Simulation summary

When the gas-phase ligand exchange Rh(hfac)(CO)2 + SiH2Cl2 → RhCl(CO)2 + SiH2ClOC(CF3)(CHC(CF3)(O)) (hfac: hexafluoroacetylacetonate) is calculated with ωB97X-D3(BJ), the length of the new rhodium–chlorine bond in the first reaction product is 2.24 Å, the MBO(Rh–Cl) for the new bond in the first product is 0.84, the charge on Rh in the first product from Hirshfeld population analysis is 0.27 e, the length of the newly formed Si–O bond in the second product is 1.68 Å, the Mayer's bond order for the new silicon-oxygen bond in the second-listed product is 1.07 and the Hirshfeld charge of the silicon atom in the second product is 0.40 e.